The (111) face of cubic Rb₂OsF₆ (space group Fm3̄m, #225) (film thickness 14.9 Å) was studied in LDA, where its net magnetization equals 0.2 μ_B/atom.

The (100) face of orthorhombic Co₂Pd₆Ni (space group Fmmm, #69) (film thickness 3.8 Å) was studied in HSE (remark: doubtful: the cells may be in different spin or electronic states, so their differences needn't come from the stated change), where its net magnetization equals 0.8 μ_B/atom.

Within r2SCAN-L, orthorhombic Mn₃FeZn₂Al₂ (space group Fmmm, #69) is found to have a net magnetization of 1.3 μ_B/atom.

The (010) surface of FeGaGe (space group Fddd) (8.5 Å film) was studied in HSE, where its net magnetization equals 0.8 μ_B/atom.

Within HISS, Sr2Mn2SnO8 (space group C2/m) is found to have a net magnetization of 0.5 μ_B/atom.

hexagonal La₃PuBr₁₂ (space group P6̄, #174) was studied in BEEF-vdW, where its net magnetization equals 0.3 μ_B/atom.

Within HISS, the (100) face of dittmarite-type KH₂NiPO₅ (film thickness 11.0 Å) is found to have a net magnetization of 0.2 μ_B/atom.

Within GGA-PBEsol, tetragonal LaMoO₄ (space group I4₁/amd, #141) is found to have a net magnetization of 0.2 μ_B/atom.

Within BLYP, the (10-10) surface of MnNiSe2 (space group P-3m1) (6.3 Å film) (remark: doubtful) is found to have a net magnetization of 0.8 μ_B/atom.

tetragonal Cs₂IrCl₄I₂ (space group I4/mmm, #139) was studied in LDA, where its net magnetization equals 0.1 μ_B/atom.

The (001) face of triclinic Ca₂MnN₃ (space group P1̄, #2) (film thickness 11.5 Å) was studied in GGA-PBEsol, where its net magnetization equals 0.2 μ_B/atom.

tetragonal BaEu₃H₄Cl₄ (space group I4mm, #107) was studied in LDA+U, where its net magnetization equals 1.8 μ_B/atom.

Within GGA-PBEsol, cubic Mo₄CoGaSe₈ (space group F4̄3m, #216) is found to have a net magnetization of 0.1 μ_B/atom.

Within r2SCAN+rVV10, the (110) surface of ZrRuFeSn (space group F-43m) (4.4 Å film) is found to have a net magnetization of 0.5 μ_B/atom.

orthorhombic CrPd₅Au₆ (space group Immm, #71) was studied in optPBE-vdW (remark: not the ground state), where its net magnetization equals 0.3 μ_B/atom.

Within r²SCAN, the (001) face of triclinic Mn₂CuAs₂O₈ (space group P1̄, #2) (film thickness 6.2 Å) is found to have a net magnetization of 0.8 μ_B/atom.

Within HSE, orthorhombic MnGaIn (space group Amm2, #38) is found to have a net magnetization of 1.3 μ_B/atom.

The (101) face of tetragonal Mn₂FeAl₃ (space group P4/mmm, #123) (film thickness 5.4 Å) was studied in PBEsol+SOC, where its net magnetization equals 1.1 μ_B/atom.

Within MS-B86bl, Y4Co4InGa (space group C2) is found to have a net magnetization of 0.2 μ_B/atom.

Within r2SCAN+rVV10, an ultrathin sheet of monoclinic Mn₂SnS₆ (space group C2/m, #12) (number of layers: 1) is found to have a net magnetization of 0.7 μ_B/atom.

Within r²SCAN, a (110) surface slab of Co₂Pt (≈7-Å-thick layer, film plane {100} in the underlying cubic frame, outermost Co exchanged for Fe) is found to have a net magnetization of 1.8 μ_B/atom.

The (110) face of cubic Mn₂RuSn (space group F4̄3m, #216) (film thickness 6.4 Å) was studied in LDA, where its net magnetization equals 1.5 μ_B/atom.

Within r²SCAN, the (110) face of cubic Cs₂LiFeCl₆ (space group Fm3̄m, #225) (film thickness 7.1 Å) (remark: not the ground state) is found to have a net magnetization of 0.5 μ_B/atom.

The (100) face of tetragonal RhCo₂Ni (space group I4/mmm, #139) (film thickness 5.4 Å) was studied in vdW-DF2, where its net magnetization equals 1.3 μ_B/atom.